Simulation summary

- bare Co(0001), surface Co atom (bonded to 9 Co, and to 2 O of the adsorbate; 0.2 Å above the adsorbate-free surface's top heavy atom) beside reacted H2O2 (split into 2 × OH (on Co)), coverage 1.19 per nm²: PBEsol ΔSCF on r²SCAN+rVV10 geometries (remark: other products may be lower; about the mean of a spin-split line) core-level Co 2p3/2 binding-energy shift (relative to the substrate's own line) -0.17 eV
- clean CoSi₂(111) with the surface stacking sequence Si/Co/Si, surface Co atom (bonded to 7 Si, and to O of the adsorbate; 0.6 Å below the adsorbate-free surface's top heavy atom) beside reacted H2O2 (split into OH (on Si) and OH (on Co and Si)), coverage = 0.91/nm2: PBEsol ΔSCF on r²SCAN+rVV10 geometries (remark: its lab check passed, but had no case like this; other products may be lower) core-level Co 2p3/2 binding-energy shift (relative to the substrate's own line) -0.29 eV